Compound & Space group & System & Method & Remark & Result \\
\hline
non-crystalline In–Ga–Zn oxide with [In]:[Ga]:[Zn] = 1:2:1 & - & O atom (bonded to 3 Ga; to 1 In and 2 Ga without the defect; 3.93 Å from the defect) at an O vacancy (charge 0; the missing O was bonded to 3 In and 1 Ga; nearest metals In at 1.3 Å, Ga at 2.0 Å, In at 2.4 Å, In at 2.5 Å and Zn at 3.1 Å) & DFT-r2SCAN & such values missed their lab check; a learned potential made the glass & ¹⁷O quadrupole coupling C_Q (eQV_zz/h) 5.44 MHz; quadrupole asymmetry parameter η 0.58 \\
Si3Ge:B (P-4m2, 12.5% of Ge sites, [B] = 1.5×10²¹ cm⁻³) & - & ordered alloy, periodic array of neutral dopants, at the undoped r2SCAN lattice, no spin-orbit coupling & HSE06 on r2SCAN geometries & not checked against measurements & energy of the conduction valley at 0.33 of the way from Γ to Z relative to the band edge (undoped host) 0.180 eV; change on doping in the energy of the conduction valley at 0.33 of the way from Γ to Z relative to the band edge -0.025 eV \\
(0001) surface of ruthenium with every fcc hollow occupied by one hydrogen atom & - & reacted C2H2 (turned into C2H3 (with H from the slab, on Ru)), coverage 0.99 per nm² & r2SCAN on r2SCAN+rVV10 geometries & other products may be lower & work function (WF) of the surface with the adsorbed species 4.55 eV \\
dissociative ionization of gaseous TeF by electron impact to form Te⁺ + F + 2 e⁻ & - & - & PBE0-D3(BJ)//ωB97X-D3(BJ) & not checked against measurements & thermochemical threshold at 0 K 12.42 eV \\
zincblende BN & - & vacancy-oxygen pair (V_N–O_N), charge 0, atom: B with 2 N at 1.69 Å and 1 B at 1.71 Å, 2.4 Å from the defect & r2SCAN ΔSCF & such values missed their lab check, which had only other elements & B 1s core-level shift relative to the perfect crystal -2.08 eV; initial-state contribution to the B 1s core-level shift relative to the perfect crystal -1.02 eV; final-state contribution to the B 1s core-level shift relative to the perfect crystal -1.06 eV \\
CuAl2-type RhZr2 & - & r2SCAN structure & PBEsol + Boltzmann transport with a constant relaxation time & the same calculation in r2SCAN missed its lab check on Hall coefficients for a constant mean free path; the lattice has imaginary phonons at 295 K in one or more functionals & weak-field ordinary Hall coefficient at 295 K with the magnetic field along the a axis 1.48 ×10⁻¹⁰ m³/C; low-field ordinary Hall coefficient R_H at 295 K for B ∥ c -3.81 ×10⁻¹⁰ m³/C; ordinary ⟨R_H⟩ (295 K, B → 0, orientation average) -0.282 ×10⁻¹⁰ m³/C \\
SiH2CH3* → SiHCH3* + H* on the Si-terminated (10-11) surface of hexagonal MoSi2 & - & - & rev-vdW-DF2 & this method missed its lab check & transition-state energy relative to the adsorbed reactant 0.24 eV \\
dissociative electron capture by gaseous AuCl2 to give AuCl⁻ and atomic chlorine & - & - & B2GP-PLYP-D3(BJ)//ωB97X-D3(BJ) & not checked against measurements & thermochemical threshold at 0 K 0.32 eV \\
non-crystalline In–Ga–Zn oxide with [In]:[Ga]:[Zn] = 2:1:2 & - & O atom (neighbours Ga at 1.93 Å (which has 4 O), Zn at 1.98 Å (4 O), Zn at 1.99 Å (5 O), In at 2.17 Å (6 O); 2.52 Å from the defect) at an O vacancy (charge 0; the missing O was bonded to 1 In, 1 Ga and 2 Zn; nearest metals Zn at 1.5 Å, Ga at 1.7 Å, In at 1.9 Å, Zn at 2.6 Å and Zn at 3.6 Å), 1 eV broadening, energy scale calibrated to ZnO's measured peak & LAK with a full core hole on r2SCAN geometries & such values missed their lab check; a learned potential made the glass & onset energy of the oxygen K-edge NEXAFS spectrum at the 0.25 Mb level 532.07 eV; center of gravity of the O K-edge absorption from 528 to 548 eV 538.84 eV; O K-edge XANES peak energy (peak 1 of 2) 535.4 eV; O K-edge absorption peak energy (2nd of 2 peaks) 545.0 eV \\
clean Mo(110) vs. amorphous HfO2 with 6.7 OH/nm² & - & initial uptake of Mo(C6H6)2 with no inhibitor, precursor at 10 Pa & transition-state theory on optB88-vdW//r2SCAN+rVV10 (no better than guessing on published processes) & r2SCAN+rVV10 missed its lab check on sticking probabilities; first steps on ideal surfaces, not a film's selectivity; one patch of a glass that a learned potential made; the limits are for a further step that takes 1 s or no time; this approach missed its lab check on selectivity; uptake on HfO2 is rough; uptake on Mo(110) may be too high & lower limit of log_10[R_uptake(Mo(110))/R_uptake(HfO2)] at 150 °C 0.0; upper limit of the log10 uptake-rate ratio Mo(110)/HfO2 at 150 °C 9.5 \\
gaseous Ir(iPr-amd) & - & name: (N,N'-diisopropylacetamidinato)iridium & binary-encounter-Bethe (BEB) theory on Hartree-Fock orbitals with an ωB97M-V threshold & not checked against measurements; Hartree-Fock's electronic state may differ from DFT's & maximum total electron ionization cross section σ_max 33.0 Å²; E(σ_max) for electron-impact ionization 73 eV \\
TaF5* → TaF4* + F* on the Al-terminated Al3Ta(110) surface & - & - & rev-vdW-DF2 & this method puts whole depositions too far uphill & energy of reaction with all species adsorbed separately -0.12 eV \\
amorphous phase of HfO2 & - & reaction Hf-O + H2O → Hf-OH + H-O of one molecule with one Hf-O bond, at one 2.2 Å bond picked as typical, with the attacked Hf bonded to 6 O, and the leaving O to 4 Hf at angles of 99°, 102° and 105° to the bond & r2SCAN+rVV10 & this method missed its lab check on reaction energies; a learned potential made the glass; other bonds change too; the search is unsure in glasses with a metal; the attacked bond doesn't fully break & ΔE_r with respect to the isolated gas molecule and the empty glass host (exothermic if < 0) 1.01 eV \\
tetragonal SnO2 (P42/mnm) doped with 5.7×10²⁰ cm⁻³ Ti (2.08% of the Sn sites) & - & periodic array of neutral dopants, at the undoped r2SCAN lattice, no spin-orbit coupling & LAK on r2SCAN geometries & not checked against measurements & mean energy of the third-lowest Ti d level in the conduction band (above the valence band edge) 5.51 eV; bottom of the third-lowest Ti d level in the conduction band (above the valence band edge) 5.14 eV; top of the third-lowest Ti d level in the conduction band (above the valence band edge) 5.73 eV; filling of the third-lowest Ti d level in the conduction band 0.0 %; share on Ti of the third-lowest Ti d level in the conduction band 35 % \\
Bi5La3Ti & P6_3/mcm, #193 & r2SCAN structure & PBEsol + Boltzmann transport with a constant mean free path & not checked against measurements; without dispersion, so weakly bound layers or chains may lie too far apart & Δρ_⊥/ρ_0 (orbital, averaged over three axes, Bλ = 100 T·nm) 3.6 %; Δρ_⊥/ρ_0 (orbital, averaged over three axes, Bλ = 1000 T·nm) 61 %; relative resistivity change from orbital motion in a longitudinal magnetic field, averaged over three axes at Bℓ = 100 T nm 2.4 %; relative resistivity change from orbital motion in a longitudinal magnetic field, averaged over three axes at Bℓ = 1000 T nm 34 % \\
reaction TiOI(g) + e⁻ → TiI⁺(g) + O(g) + 2e⁻ & - & - & CCSD(T)//ωB97X-D3(BJ) & not checked against measurements; some of this molecule's thresholds have a large triples correction & thermochemical threshold at 0 K 14.09 eV \\
Mo(NH2)Cl3* → MoCl3* + NH2* on the Mo/N-terminated β-Mo2N(001) surface & - & - & harmonic transition-state theory on r2SCAN+rVV10//rev-vdW-DF2 & the same calculation in rev-vdW-DF2 missed its lab check on barriers; may include the slab's own magnetism & log10 of the forward rate coefficient in s⁻¹ at 200 °C -1.2; log10 of the forward rate coefficient in s⁻¹ at 300 °C 1.3; log10 of the forward rate coefficient in s⁻¹ at 400 °C 3.0 \\
alpha-Si3N4 & P31c & Pb on Si's site, on the 6c site with 4 N neighbours at a mean 1.74 Å, with the pure elements as reservoirs & rev-vdW-DF2 with HSE06 band edges & not converged with the cell's size; not checked against measurements & formation energy with the Fermi level at midgap 7.04 eV; ground-state defect charge for E_F − E_V = E_g/2 -2 e \\
Al adatom layer on the (0001) face of cobalt & - & 0.85 nm² cell & r2SCAN+rVV10//rev-vdW-DF2 & not checked against measurements; lies above a mixture of thinner and denser layers in rev-vdW-DF2 & mean formation energy per adsorbate at 4.7 per nm², against Al(s) -0.39 eV \\
As-doped Ge (Fd-3m, 3.12 at.% substitutional As, 1.4×10²¹ cm⁻³) & - & periodic array of neutral dopants, at the undoped r2SCAN lattice, no spin-orbit coupling, conduction band edge taken at L & LAK on r2SCAN geometries & the same calculation in HSE06 missed its lab check & theoretical band-gap change ΔE_g for jellium electron doping of the pure host to the same carrier concentration -0.013 eV \\
aqueous cleavage of the Si-N bond of Si(NH2)2(OH)-NHSiH3 (a cluster model of silicon nitride) by water (helped by acetic acid) & - & 3 further explicit waters, etchant at 1 mol/L, associative path & ωB97M-V/SMD//B3LYP-D4 & this method missed its lab check & third-intermediate (adduct) electronic energy relative to the reactants at infinite separation -118.8 kJ/mol; electronic energy of the fourth transition state relative to the separated reactants (Si-O forms) -87.1 kJ/mol; electronic energy of INT4 (adduct) relative to the separated reactants -95.4 kJ/mol; electronic energy of the fifth transition state relative to the separated reactants (H transfer) -91.3 kJ/mol; electronic energy of INT5 (adduct) relative to the isolated reactants -96.3 kJ/mol; electronic energy of the sixth transition state relative to the separated reactants (2 H transfers) -69.0 kJ/mol \\
isolated neutral Cr–Ga atom pair & - & lowest electronic state found, relative to the separate atoms & scalar-relativistic LDA & not checked against measurements & energy relative to the separated atoms at R = 0.6 Å 646.8 eV; energy relative to the separated atoms at R = 0.7 Å 377.6 eV; energy relative to the separated atoms at R = 0.8 Å 233.3 eV; energy relative to the separated atoms at R = 0.9 Å 146.8 eV; energy relative to the separated atoms at R = 1 Å 92.34 eV; energy relative to the separated atoms at R = 1.1 Å 58.16 eV \\
non-crystalline In–Ga–Zn oxide with [In]:[Ga]:[Zn] = 1:1:4 & - & O vacancy (charge +1; the missing O was bonded to 1 In, 1 Ga and 2 Zn; nearest metals Ga at 1.8 Å, Zn at 2.2 Å, In at 2.5 Å, Zn at 2.6 Å and Zn at 3.2 Å) & HSE06 on r2SCAN geometries & not checked against measurements; a learned potential made the glass; this form is never the stable one in HSE06 & standard deviation of the full EPR spectrum due to In, Ga and H hyperfine splittings 68.7 mT; standard deviation of the complete electron paramagnetic resonance line shape from hyperfine coupling to all indium, gallium and hydrogen nuclei but the single largest contributor 7.7 mT; spin delocalization (participation ratio, fraction of the ~160-atom cell) 0.045 \\
the gas-phase ion-pair formation e⁻ + InH2Br → InHBr⁺ + H⁻ + e⁻ & - & - & PBE0-D3(BJ)//ωB97X-D3(BJ) & not checked against measurements & thermochemical threshold at 0 K 9.46 eV \\